Calculated properties

With DFT-PBEsol, we obtain for AlMo3CN (P-3m1, #164) a V/N of 12 Å³ per atom.
With DFT (LDA), we obtain for CdSnTe2 (P3m1, #156) a V/N of 34 Å³ per atom.
With rVV10, we obtain for PbSnSe2 (P4/mmm) (remark: without LO-TO splitting) a highest optical phonon frequency at Γ of 92 cm⁻¹.
With hybrid DFT (HSE06), we obtain for Ba2Ag5SbSe5S (Cm) a me* of 0.50 m0.
Calculations on ZrAs2O6F2 (P-3m1, #164) (4 GPa) with HSE06+D3 yield a wavenumber of the lowest-lying optical phonon at the Brillouin zone centre (negative if imaginary) of 38.58 cm⁻¹.
With Hartree-Fock, we obtain for AlScCu2Se4 (I-42m, #121) (under biaxial strain of +1% in the (001) plane) a strain energy of 1.105 meV/atom and a half-trace of the in-plane stress tensor (compression negative) of 0.700 GPa.
Calculations on rock-salt CrC with r2SCAN+SOC yield a magnetic moment per atom of 0.9 μB/atom.
With hybrid DFT (HSE06), we obtain for ZrSnCl6 (R-3, #148) a theoretical lowest direct bandgap of 3.285 eV.
Calculations on SnMgO3 (P21/m, #11) with QSGW yield a theoretical lowest direct bandgap of 5.207 eV.
With hybrid DFT (HSE06), we obtain for LaPdGe2Si (I4mm) a density of states N(E) averaged over approximately EF ± 0.2 eV of 0.216 states/eV per atom, a GH of 40.87 GPa, a polycrystalline Young's modulus (Hill) of 108.4 GPa, an elastic constant C11 of 137.9 GPa, an elastic constant C12 of 99.29 GPa and an elastic constant C13 of 77.79 GPa.
With DFT (r2SCAN), we obtain for Zn4Ag2Au4SrBa (C2/m, #12) (remark: without LO-TO splitting) a highest optical phonon frequency at Γ of 175 cm⁻¹.
With rVV10, we obtain for GeClF (Pnma, #62) a V/N of 20 Å³ per atom.
With SOGGA, we obtain for Cd2OS (Pnma, #62) (remark: doubtful: it relaxed to a cell whose proportions differ from the given one's by over 8%) a theoretical electronic band gap of 0.2 eV.
With hybrid DFT (HSE06), we obtain for Zn4MgS3Se2 (R3m, #160) (+1.2% [1-100] uniaxial strain) a theoretical lowest direct bandgap of 2.568 eV, a strain energy of 0.775 meV/atom and a uniaxial stress (+ tensile, − compressive) of 0.957 GPa.
With RS-DDH, we obtain for Cd3BeTe4 (Cm, #8) a theoretical electronic band gap of 1.8 eV.
With hybrid DFT (HSE06), we obtain for Sn2SrGe2 (P-3m1, #164) a density of states N(E) averaged over approximately EF ± 0.2 eV of 0.222 states/eV per atom.
Calculations on blue gold (In2Au) (uniaxially strained by +1.5% along [110], zero transverse strain) with SOGGA11 (remark: without LO-TO splitting) yield a highest optical phonon frequency at Γ of 121 cm⁻¹.
Calculations on W3Ti (Immm, #71) with PBEsol+DMFT yield a largest long-lived d-shell local moment in the paramagnetic state of 0.102 μ_B, a largest equal-time local magnetic moment of any d shell of 1.585 μ_B and a quasiparticle mass enhancement factor m*/mb of 1.051.
With DFT (LDA), we obtain for CsSrI3 (Cmcm) (remark: doubtful: it includes the strain energy of another functional's geometry) a ΔEf of -2.0 eV per atom.
With DFT-PBEsol, we obtain for CsCl-type CoTi (+3% (110) biaxial strain, out-of-plane dimension fixed) a density of states N(E) averaged over approximately EF ± 0.2 eV of 1.017 states/eV per atom, a mean carrier speed at the Fermi energy of 3.114 10⁵ m/s, a spin polarization near the Fermi level of 29.26 %, a maximum local spin moment of 0.946 μ_B, a strain energy of 27.12 meV/atom and a half-trace of the in-plane stress tensor (compression negative) of 10.81 GPa.
With PET-MAD-S 1.6 (machine-learned potential), we obtain for NbWTiC3 (Amm2) a V/N of 11 Å³ per atom.
Calculations on Ga5PAs4 (I-4m2, #119) with PBEsol+D3(BJ) yield a theoretical electronic band gap of 0.9 eV. In the lab, GaP0.2As0.8 (alloy, F-43m) shows a band gap of 1.65 eV (300 K, direct, electroreflectance).
Calculations on chalcopyrite InCuS2 (under biaxial strain of +2% in the (001) plane) with hybrid DFT (HSE06) yield a strain perpendicular to the (001) plane of -2.519 %.
Calculations on Al2In3Zr3 (P-62m, #189) with vdW-DF3-opt2 yield a V/N of 21 Å³ per atom.
With hybrid DFT (HSE06), we obtain for B1 InSe (+1% [001] uniaxial strain) a theoretical electronic band gap of 0.0 eV. As measured, unstrained InSe (γ (InSe-I)) has a band gap of 1.27 eV (298 K).
Calculations on RbLaSTe (R3m) with vdW-DF3-opt2 yield a ΔEf of -1.8 eV per atom.
With HLE16, we obtain for MgCdO2 (R-3m) a theoretical lowest direct bandgap of 2.841 eV.
With PET-OMAD-S (machine-learned potential), we obtain for MgCdSeS (Pmm2) (-2.25% biaxial strain in the (001) plane) (remark: without LO-TO splitting) a highest optical phonon frequency at Γ of 269 cm⁻¹.
With PBEsol+D3, we obtain for Ga8P3As4Sb (Pm, #6) (remark: doubtful: the gap is so narrow that the bands may be inverted) a me* of 0.04 m0.
Calculations on TaLi3S3Te (R3m, #160) with DFT-PBEsol yield a wavenumber of the lowest-lying optical phonon at the Brillouin zone centre (negative if imaginary) of 54.46 cm⁻¹, an average electronic part of the relative permittivity of 3.493, an isotropically averaged refractive index n(λ → ∞) of 1.869 and an optical birefringence (extraordinary minus ordinary) of 0.088.
With vdW-DF3-opt1, we obtain for MnAl5 (P-62m) (+0.5% biaxial strain in the (0001) plane) a theoretical electronic band gap of 0.0 eV.
Calculations on Al6GaP7 (I-4m2, #119) with DFT-PBEsol yield a ΔEf of -0.6 eV per atom.